According to HSE, MgZn3O4 (Cm) has a birefringence at 193 nm from the HSE06 band structure of 0.024 and an index of refraction at λ = 193 nm (HSE06) of 1.84.